DFT results

crystal  space group  case  method  remark  result
Rb3RhCl5F  Cm  -  HSE06  -  volume 33.7 Å³/atom
(1 1 0)-oriented ZnHf4Mg surface  P4/mmm  8.9 Å film  vdW-DF-cx  -  density of states within about 0.2 eV of the Fermi level 1.057 states/eV per atom
InAl7Hg2Sb8Te2  Pm  -  PET-OMAD-S (machine-learned potential)  -  highest zone-centre vibration of the computed cell 324.5 cm⁻¹; energy of mixing from HgIn4Sb4Te and HgAl4Sb4Te in the R3m structure 2.097 meV/atom
orthorhombic MgGeN2  Pna21  boron at the germanium position, 1 in 8  r²SCAN  -  net spin moment of the cell 1 μB; largest spin moment on one atom 0.343 μB
Ir2LaMgGe2  P-3m1  barium at the lanthanum position, 1 in 6  r²SCAN  -  density of states within about 0.4 eV of the Fermi level 0.468 states/eV per atom
PtKO6I  P312  -  MS-PBEl  doubtful: it includes the strain energy of another functional's geometry  formation energy -0.68 eV/atom
CuCoF6  R-3  iron at the cobalt position, 1 in 4  r²SCAN  doubtful  lattice constant a 4.959 Å; lattice constant c 13.18 Å; mean distance from the doped site to its 6 nearest neighbours 1.896 Å; change in volume per atom 1.123 %
Ru2Rh  P-3m1  -  OFR2  -  density of states within about 0.2 eV of the Fermi level 1.002 states/eV per atom
Rh3Ca2As  R-3m  -  optB88-vdW  -  density of states within about 0.4 eV of the Fermi level 0.553 states/eV per atom
(1 1 0)-oriented Ca2Ge3O8 surface  C2/m  5.1 Å film  PBEsol  -  electron affinity 3.97 eV
Ta2Mo3  P4/mmm  -  PBEsol  -  density of states within about 0.2 eV of the Fermi level 0.542 states/eV per atom; shear modulus (Hill average) 103.1 GPa; Young's modulus (Hill average) 272.4 GPa; elastic constant C11 443.0 GPa; elastic constant C12 153.2 GPa; elastic constant C13 164.7 GPa
Au6PdBa2Si  R-3m  neutral barium self-interstitial, 30-atom cell, from the pure elements  PET-OMAD-S (machine-learned potential)  -  formation energy 0.15 eV
(11-20)-oriented BiBaLi surface  P63/mmc  5.0 Å film  r²SCAN  -  surface energy 0.54 J/m2
Ga2Cu2Ni2TiHf  P-4m2  neutral copper vacancy, 32-atom cell  HISS  -  density of states within about 0.4 eV of the Fermi level 0.317 states/eV per atom
CoLaO3  R-3c  neutral lanthanum vacancy, 40-atom cell, from the pure elements  PBEsol  -  formation energy 8.76 eV
Sn2PdRh3La2  P3m1  -  r²SCAN  -  density of states within about 0.4 eV of the Fermi level 0.557 states/eV per atom
AlY3N  Cmcm  -  PET-MAD-S 1.6 (machine-learned potential)  -  shear modulus (Hill average) 49.32 GPa; Young's modulus (Hill average) 119.4 GPa; Poisson's ratio (Hill average) 0.211; longitudinal speed of sound in a polycrystal 5.404 km/s; transverse speed of sound in a polycrystal 3.272 km/s; elastic Debye temperature 383.2 K
cubic VCsF3  -  -  PBEsol+DMFT  -  largest lasting moment of a d shell in the paramagnet 2.969 μB; largest instantaneous moment of a d shell 3.003 μB
Zr4PN2  Cmcm  O substituting for N, 1 in 8  r²SCAN  -  lattice constant a 3.405 Å; lattice constant b 10.84 Å; lattice constant c 11.41 Å; mean distance from the doped site to its 6 nearest neighbours 2.340 Å; change in volume per atom 0.010 %
Gd2CuO4  I4/mmm  (100) surface, 3.9 Å film  r²SCAN  -  magnetic moment 2.14 μB/atom
ZnB2C8N8  P-3m1  2D slab, 2 layers  HSE06+D3  -  mean distance to the nearest neighbour 1.244 Å; height between the outermost atoms 16.03 Å; mean spacing of the layers 6.173 Å
(1 0 0)-oriented Ru2LaGeN surface  Cmcm  5.9 Å film  rev-vdW-DF2  -  density of states within about 0.2 eV of the Fermi level 0.738 states/eV per atom
Zr3Ge2  P4/mbm  hafnium at the zirconium position (6-fold site), 8.33% Hf  HSE06  -  density of states within about 0.4 eV of the Fermi level 0.588 states/eV per atom
LaY2Cu2Al7  C2/m  neutral Al vacancy (7-fold site), 36-atom cell  r²SCAN  -  mean outward shift of the defect site's first shell of neighbours -0.007 Å; largest shift of a host atom 0.041 Å